Computed values

When NaGaCr2O4 (P3m1, #156) is calculated with r2SCAN+U (remark: the magnetic order is undecided), the net spin moment is 0.00 Bohr magnetons per atom.

When Hf6Zr2C (Fm-3m, #225) is calculated with r2SCAN meta-GGA, the crystal density is 11.33 g/cm³, the formation energy ΔEcp relative to the most competing phases is 110 meV per atom, the energy of cohesion is 6.51 eV per atom and the DOS at the Fermi level is 0.99 per eV per atom.

When Au3SeF (R3m, #160) is calculated with r2SCAN+rVV10, the crystal density is 11.10 g/cm³, the formation energy ΔEcp relative to the most competing phases is 265 meV per atom and the energy of cohesion is 3.23 eV per atom.

When Be(PF6)F (R-3) is calculated with r2SCAN+rVV10, the enthalpy of formation is -3.00 eV per atom.